Computed values

With r2SCAN, we obtain for NiRhZn₃ [Cmcm, No. 63] a principal component of the electric field gradient at the nickel site of 0.57 ×10²¹ V/m², a nickel electric field gradient (EFG) asymmetry parameter of 0.22, an abs(CQ) for Ni of 2.22 MHz, a highest pure quadrupole resonance frequency of nickel of 1.12 MHz, a principal component of the electric field gradient at the rhodium site of 0.55 ×10²¹ V/m² and a rhodium electric field gradient (EFG) asymmetry parameter of 0.53. Calculations on SrFeOsO₆ [P312, No. 149] with r2SCAN+U yield a principal component of the electric field gradient at the strontium site of -2.21 ×10²¹ V/m², a strontium electric field gradient (EFG) asymmetry parameter of 0.00, an abs(CQ) for Sr of 16.3 MHz, a highest pure quadrupole resonance frequency of strontium of 2.71 MHz, a principal component of the electric field gradient at the iron site of 0.83 ×10²¹ V/m² and an iron electric field gradient (EFG) asymmetry parameter of 0.01. Calculations on RhIr₃Si₄ [Pm, No. 6] with r2SCAN yield a principal component of the electric field gradient at the rhodium site of 5.24 ×10²¹ V/m² and a rhodium electric field gradient (EFG) asymmetry parameter of 0.58. With r2SCAN, we obtain for Sc6Ni7Zn16 [Fm-3m] a principal component of the electric field gradient at the scandium site of 3.31 ×10²¹ V/m², a scandium electric field gradient (EFG) asymmetry parameter of 0.00, an abs(CQ) for Sc of 17.6 MHz and a highest pure quadrupole resonance frequency of scandium of 3.78 MHz. With r2SCAN+U, we obtain for KMnPO4·H2O [Pmn21] a principal component of the electric field gradient at the phosphorus site of -2.67 ×10²¹ V/m² and a phosphorus electric field gradient (EFG) asymmetry parameter of 0.68. With r2SCAN+U, we obtain for Mn₂InPaO₆ [R3, No. 146] a principal component of the electric field gradient at the indium site of 1.75 ×10²¹ V/m², an indium electric field gradient (EFG) asymmetry parameter of 0.00, an abs(CQ) for In of 32.7 MHz and a highest pure quadrupole resonance frequency of indium of 5.46 MHz. With r2SCAN, we obtain for Ti₂Pd₉Zn [P4/mmm, No. 123] a principal component of the electric field gradient at the titanium site of 0.06 ×10²¹ V/m², a titanium electric field gradient (EFG) asymmetry parameter of 0.00, an abs(CQ) for Ti of 0.378 MHz, a highest pure quadrupole resonance frequency of titanium of 0.081 MHz, a principal component of the electric field gradient at the zinc site of 0.78 ×10²¹ V/m² and a zinc electric field gradient (EFG) asymmetry parameter of 0.00. Calculations on AgCoScF₆ [P-31c, No. 163] with r2SCAN+U yield a principal component of the electric field gradient at the silver site of -0.185 ×10²¹ V/m², a silver electric field gradient (EFG) asymmetry parameter of 0.00, a principal component of the electric field gradient at the cobalt site of 9.51 ×10²¹ V/m², a cobalt electric field gradient (EFG) asymmetry parameter of 0.00, an abs(CQ) for Co of 96.6 MHz and a highest pure quadrupole resonance frequency of cobalt of 20.7 MHz. With r2SCAN, we obtain for AgAsO₃ [C2/c, No. 15] a principal component of the electric field gradient at the arsenic site of -17.1 ×10²¹ V/m², an arsenic electric field gradient (EFG) asymmetry parameter of 0.48, an abs(CQ) for As of 129 MHz and a highest pure quadrupole resonance frequency of arsenic of 66.7 MHz. Calculations on Hf₃Ni₂Ru [P4/mmm, No. 123] with r2SCAN yield a principal component of the electric field gradient at the nickel site of -0.40 ×10²¹ V/m², a nickel electric field gradient (EFG) asymmetry parameter of 0.00, an abs(CQ) for Ni of 1.58 MHz, a highest pure quadrupole resonance frequency of nickel of 0.788 MHz, a principal component of the electric field gradient at the ruthenium site of 1.34 ×10²¹ V/m² and a ruthenium electric field gradient (EFG) asymmetry parameter of 0.00. Calculations on ScIn₃S₆ [R3, No. 146] with r2SCAN yield a principal component of the electric field gradient at the scandium site of 0.38 ×10²¹ V/m², a scandium electric field gradient (EFG) asymmetry parameter of 0.00, an abs(CQ) for Sc of 2.04 MHz and a highest pure quadrupole resonance frequency of scandium of 0.437 MHz. Calculations on CsKGa₂Br₈ [R-3, No. 148] with r2SCAN+rVV10 yield a principal component of the electric field gradient at the cesium site of -3.14 ×10²¹ V/m², a cesium electric field gradient (EFG) asymmetry parameter of 0.00, an abs(CQ) for Cs of 0.260 MHz, a highest pure quadrupole resonance frequency of cesium of 0.056 MHz, a principal component of the electric field gradient at the potassium site of -0.104 ×10²¹ V/m² and a potassium electric field gradient (EFG) asymmetry parameter of 0.00. Calculations on La8CoRh3 [R-3m] with r2SCAN yield a principal component of the electric field gradient at the cobalt site of -0.63 ×10²¹ V/m², a cobalt electric field gradient (EFG) asymmetry parameter of 0.00, an abs(CQ) for Co of 6.36 MHz, a highest pure quadrupole resonance frequency of cobalt of 1.36 MHz, a principal component of the electric field gradient at the rhodium site of -4.45 ×10²¹ V/m² and a rhodium electric field gradient (EFG) asymmetry parameter of 0.32. Calculations on Pt₈In₂Bi [P4/mmm, No. 123] with r2SCAN yield a principal component of the electric field gradient at the indium site of -0.79 ×10²¹ V/m², an indium electric field gradient (EFG) asymmetry parameter of 0.00, an abs(CQ) for In of 14.7 MHz, a highest pure quadrupole resonance frequency of indium of 2.45 MHz, a principal component of the electric field gradient at the bismuth site of -11.3 ×10²¹ V/m² and a bismuth electric field gradient (EFG) asymmetry parameter of 0.00. With r2SCAN+rVV10, we obtain for RbBiMnSe₃ [P2₁/m, No. 11] a principal component of the electric field gradient at the rubidium site of -1.75 ×10²¹ V/m², a rubidium electric field gradient (EFG) asymmetry parameter of 0.57, an abs(CQ) for Rb of 5.63 MHz, a highest pure quadrupole resonance frequency of rubidium of 2.97 MHz, a principal component of the electric field gradient at the bismuth site of -9.86 ×10²¹ V/m² and a bismuth electric field gradient (EFG) asymmetry parameter of 0.19. Calculations on SrCaPt₂Zn [Imm2, No. 44] with r2SCAN yield a principal component of the electric field gradient at the strontium site of -6.17 ×10²¹ V/m², a strontium electric field gradient (EFG) asymmetry parameter of 0.76, an abs(CQ) for Sr of 45.5 MHz, a highest pure quadrupole resonance frequency of strontium of 7.21 MHz, a principal component of the electric field gradient at the calcium site of -2.44 ×10²¹ V/m² and a calcium electric field gradient (EFG) asymmetry parameter of 0.98. With r2SCAN, we obtain for YCo₃H₂ [R-3m, No. 166] a principal component of the electric field gradient at the hydrogen site of 0.48 ×10²¹ V/m², a hydrogen electric field gradient (EFG) asymmetry parameter of 0.58, an abs(CQ) for H of 0.033 MHz and a highest pure quadrupole resonance frequency of hydrogen of 0.030 MHz. With r2SCAN, we obtain for SrPdGa [P-6m2, No. 187] a principal component of the electric field gradient at the strontium site of -3.79 ×10²¹ V/m², a strontium electric field gradient (EFG) asymmetry parameter of 0.00, an abs(CQ) for Sr of 28.0 MHz, a highest pure quadrupole resonance frequency of strontium of 4.66 MHz, a principal component of the electric field gradient at the palladium site of 5.37 ×10²¹ V/m² and a palladium electric field gradient (EFG) asymmetry parameter of 0.00. With r2SCAN, we obtain for strontium metavanadate (SrV₂O₆) [C2/m, No. 12] a principal component of the electric field gradient at the strontium site of 1.77 ×10²¹ V/m², a strontium electric field gradient (EFG) asymmetry parameter of 0.43, an abs(CQ) for Sr of 13.0 MHz, a highest pure quadrupole resonance frequency of strontium of 2.14 MHz, a principal component of the electric field gradient at the vanadium site of 4.26 ×10²¹ V/m² and a vanadium electric field gradient (EFG) asymmetry parameter of 0.20. With r2SCAN, we obtain for HfNi₇As₂ [I4/mmm, No. 139] a principal component of the electric field gradient at the hafnium site of 0.52 ×10²¹ V/m², a hafnium electric field gradient (EFG) asymmetry parameter of 0.00, an abs(CQ) for Hf of 42.8 MHz, a highest pure quadrupole resonance frequency of hafnium of 9.16 MHz, a principal component of the electric field gradient at the arsenic site of 2.45 ×10²¹ V/m² and an arsenic electric field gradient (EFG) asymmetry parameter of 0.00. With r2SCAN, we obtain for Nb5Ge3C [P63/mcm] a principal component of the electric field gradient at the germanium site of 11.0 ×10²¹ V/m², a germanium electric field gradient (EFG) asymmetry parameter of 0.79, an abs(CQ) for Ge of 52.3 MHz, a highest pure quadrupole resonance frequency of germanium of 8.26 MHz, a principal component of the electric field gradient at the carbon site of -0.43 ×10²¹ V/m² and a carbon electric field gradient (EFG) asymmetry parameter of 0.00. Calculations on Cs3Bi2F9 [P321] with r2SCAN yield a principal component of the electric field gradient at the bismuth site of -25.4 ×10²¹ V/m², a bismuth electric field gradient (EFG) asymmetry parameter of 0.00, an abs(CQ) for Bi of 259 MHz and a highest pure quadrupole resonance frequency of bismuth of 43.2 MHz. Calculations on NaSr₂BiS₄ [Imma, No. 74] with r2SCAN+rVV10 yield a principal component of the electric field gradient at the sodium site of -0.149 ×10²¹ V/m², a sodium electric field gradient (EFG) asymmetry parameter of 0.83, an abs(CQ) for Na of 0.376 MHz, a highest pure quadrupole resonance frequency of sodium of 0.208 MHz, a principal component of the electric field gradient at the bismuth site of -21.0 ×10²¹ V/m² and a bismuth electric field gradient (EFG) asymmetry parameter of 0.11. With r2SCAN+rVV10, we obtain for K₂Pb₃Cl₈ [C2/m, No. 12] a principal component of the electric field gradient at the potassium site of -0.61 ×10²¹ V/m², a potassium electric field gradient (EFG) asymmetry parameter of 0.44, an abs(CQ) for K of 0.892 MHz and a highest pure quadrupole resonance frequency of potassium of 0.460 MHz.